Simulation summary

Calculations on the reaction O-H* + TiBr4 → O-TiBr3* + HBr on amorphous SiO2 with 4.1 OH per nm² (1.45 nm² cell, gas at 10 Pa) with transition-state theory on rev-vdW-DF2//r2SCAN+rVV10 (remark: this method missed its lab check on sticking probabilities; a higher saddle may lie on the way; a lower path may exist; one patch of a glass that a learned potential made; the adsorbed and transition states count from slightly different forms of the surface; the slab has a lower form) yield a base-10 logarithm of the per-site net rate in s⁻¹ at 150 °C, assuming no competing reactions of 0.4, a base-10 logarithm of the per-site net rate in s⁻¹ at 250 °C, assuming no competing reactions of 0.1, a base-10 logarithm of the per-site net rate in s⁻¹ at 350 °C, assuming no competing reactions of -0.1 and a base-10 logarithm of the per-site net rate in s⁻¹ at 450 °C, assuming no competing reactions of -0.2. Calculations on the reaction Ru(dmbd)(CO)3 → RuC9H10O3* (in which its C bonds to the surface's N; Ru(dmbd)(CO)3 = tricarbonyl(2,3-dimethylbutadiene)ruthenium) on clean TiN(100) surface (1.16 nm² slab cell, gas phase at 10 Pa) with transition-state theory on r2SCAN+rVV10 (remark: this method missed its lab check on sticking probabilities; the product can fall back, so it assumes a further step that takes 1 s) yield a base-10 logarithm of the per-site net rate in s⁻¹ at 150 °C, assuming no competing reactions of -4.2, a base-10 logarithm of the per-site net rate in s⁻¹ at 250 °C, assuming no competing reactions of -3.4, a base-10 logarithm of the per-site net rate in s⁻¹ at 350 °C, assuming no competing reactions of -5.0 and a base-10 logarithm of the per-site net rate in s⁻¹ at 450 °C, assuming no competing reactions of -6.5. Calculations on the reaction [C6H6N]* + Mo(C6H6)2 → [C6H6N]Mo(C6H6)* + C6H6 at a full inhibitor layer of aniline (bound by aniline + OH* → C6H6N* + H2O; 4.5 per nm²), less one molecule per cell, on amorphous Al2O3 with 7.2 OH per nm² (1.11 nm² cell, gas at 10 Pa) with transition-state theory on r2SCAN+rVV10 (remark: not checked against measurements; a structure isn't fully relaxed; from a constrained structure, not a true saddle; one patch of a glass that a learned potential made; the slab has a lower form; the true top may be higher; with estimated vibrations) yield a base-10 logarithm of the per-site net rate in s⁻¹ at 150 °C, assuming no competing reactions of -22.4, a base-10 logarithm of the per-site net rate in s⁻¹ at 250 °C, assuming no competing reactions of -17.9 and a base-10 logarithm of the per-site net rate in s⁻¹ at 350 °C, assuming no competing reactions of -14.9. With transition-state theory on rev-vdW-DF2//r2SCAN+rVV10, we obtain for the reaction Hf(NMe2)4 → C8H23HfN4* + H* (by C-H scission; Hf(NMe2)4 = tetrakis(dimethylamido)hafnium) at a full inhibitor layer of HCOOH (bound by HCOOH → CHO2* + ½ H2; 6.7 per nm²), less one molecule per cell, on clean (111) surface of copper (1.48 nm² slab cell, gas phase at 10 Pa) (remark: not checked against measurements; an unconfirmed saddle; assumes that the H is carried off; the inhibitors move aside, over an unknown barrier; with estimated vibrations) a base-10 logarithm of the per-site net rate in s⁻¹ at 150 °C, assuming no competing reactions of 4.1, a base-10 logarithm of the per-site net rate in s⁻¹ at 250 °C, assuming no competing reactions of 3.5 and a base-10 logarithm of the per-site net rate in s⁻¹ at 350 °C, assuming no competing reactions of 2.3. Calculations on the reaction [CHO2]* + Ru(EtCp)2 → EtCp* + [CHO2]Ru(EtCp)* (Ru(EtCp)2 = bis(ethylcyclopentadienyl)ruthenium) at a full inhibitor layer of HCOOH (bound by HCOOH → CHO2* + ½ H2; 7.6 per nm²) on bare Ru(0001) (1.57 nm² cell, gas at 10 Pa) with transition-state theory on r2SCAN+rVV10 (remark: not checked against measurements; from a constrained structure, not a true saddle; its electronic state is in doubt; the final products' energy is unknown; with estimated vibrations) yield a base-10 logarithm of the per-site net rate in s⁻¹ at 150 °C, assuming no competing reactions of -47.5, a base-10 logarithm of the per-site net rate in s⁻¹ at 250 °C, assuming no competing reactions of -38.8 and a base-10 logarithm of the per-site net rate in s⁻¹ at 350 °C, assuming no competing reactions of -32.8. Calculations on the reaction MoCl5 → MoCl4* + Cl* at a full inhibitor layer of tris(dimethylamino)(methyl)silane (bound by SiMe(NMe2)3 → SiC5H15N2* + C2H6N*; 1.3 per nm²), less one molecule per cell, on clean (110) surface of molybdenum (1.54 nm² slab cell, gas phase at 10 Pa) with transition-state theory on optB88-vdW//r2SCAN+rVV10 (remark: not checked against measurements; an upper limit; its electronic state is in doubt; other bonds change too; with estimated vibrations) yield a base-10 logarithm of the per-site net rate in s⁻¹ at 250 °C, assuming no competing reactions of 4.1, a base-10 logarithm of the per-site net rate in s⁻¹ at 400 °C, assuming no competing reactions of 4.1 and a base-10 logarithm of the per-site net rate in s⁻¹ at 550 °C, assuming no competing reactions of 4.0. With transition-state theory on r2SCAN+rVV10, we obtain for the reaction O-H* + Hf(NMe2)4 → O-Hf(NMe2)3* + HNMe2 (Hf(NMe2)4 = tetrakis(dimethylamido)hafnium) at a full inhibitor layer of ethanol (bound by EtOH + OH* → C2H5O* + H2O; 5.9 per nm²), less one molecule per cell, on a-HfO₂ with a surface OH coverage of 6.7 per nm² (1.19 nm² slab cell, gas phase at 10 Pa) (remark: not checked against measurements; an unconfirmed saddle; one patch of a glass that a learned potential made; the separated products may be too high; with estimated vibrations) a base-10 logarithm of the per-site net rate in s⁻¹ at 150 °C, assuming no competing reactions of -7.0, a base-10 logarithm of the per-site net rate in s⁻¹ at 250 °C, assuming no competing reactions of -6.7 and a base-10 logarithm of the per-site net rate in s⁻¹ at 350 °C, assuming no competing reactions of -6.4. With transition-state theory on HSE06-D3(BJ)//r2SCAN+rVV10, we obtain for the reaction [C7H5O2]* + Ru(tmm)(CO)3 → [C7H5O2]Ru(tmm)(CO)2* + CO (Ru(tmm)(CO)3 = tricarbonyl(trimethylenemethane)ruthenium) at a full inhibitor layer of benzoic acid (bound by PhCOOH + NH2* → C7H5O2* + NH3; 4.3 per nm²), less one molecule per cell, on a-Si₃N₄ surface bearing 4.3 NH₂ groups and 4.3 NH groups per nm² (1.16 nm² slab cell, gas phase at 10 Pa) (remark: not checked against measurements; its edge-sharing tetrahedra may be unusually reactive; one patch of a glass that a learned potential made; the slab has a lower form; with estimated vibrations) a base-10 logarithm of the per-site net rate in s⁻¹ at 150 °C, assuming no competing reactions of -17.3, a base-10 logarithm of the per-site net rate in s⁻¹ at 250 °C, assuming no competing reactions of -14.0 and a base-10 logarithm of the per-site net rate in s⁻¹ at 350 °C, assuming no competing reactions of -11.8. Calculations on the reaction [C4H8O]H* + MoO2Cl2 → [C4H8O]MoOCl2(OH)* at a full inhibitor layer of butanal (bound by butanal + H* → C4H9O*; 3.0 per nm²), less one molecule per cell, on m-ZrO₂(1̄11) hydroxylated with 4.5 bridging OH nm⁻² (1.33 nm² slab cell, gas phase at 10 Pa) with transition-state theory on rev-vdW-DF2//r2SCAN+rVV10 (remark: not checked against measurements; the product can fall back, so it assumes a further step that takes 1 s; with estimated vibrations) yield a base-10 logarithm of the per-site net rate in s⁻¹ at 250 °C, assuming no competing reactions of -18.6, a base-10 logarithm of the per-site net rate in s⁻¹ at 400 °C, assuming no competing reactions of -15.5 and a base-10 logarithm of the per-site net rate in s⁻¹ at 550 °C, assuming no competing reactions of -15.3. With transition-state theory on rev-vdW-DF2//r2SCAN+rVV10, we obtain for the reaction [C7H5O]* + HfCp(NMe2)3 → NMe2* + [C7H5O]Hf(C5H5)(NMe2)2* (HfCp(NMe2)3 = (cyclopentadienyl)tris(dimethylamido)hafnium) at a full inhibitor layer of benzaldehyde (bound by benzaldehyde → C7H5O* + ½ H2; 2.0 per nm²) on clean (110) surface of tungsten (1.48 nm² slab cell, gas phase at 10 Pa) (remark: not checked against measurements; with estimated vibrations) a base-10 logarithm of the per-site net rate in s⁻¹ at 150 °C, assuming no competing reactions of -18.4, a base-10 logarithm of the per-site net rate in s⁻¹ at 250 °C, assuming no competing reactions of -16.3 and a base-10 logarithm of the per-site net rate in s⁻¹ at 350 °C, assuming no competing reactions of -14.8.